Calculated properties

rhombohedral BaTiO3 in R3m, Mo on Ba's site | r²SCAN (remark: this charge state isn't settled) | nearest-neighbor Mo-O distance (charge state +1): 1.98 angstrom | off-centre displacement of the Mo atom at charge +1: 0.92 angstrom | nearest-neighbor Mo-O distance (charge state -2): 2.01 angstrom | off-centre displacement of the Mo atom at charge -2: 1.30 angstrom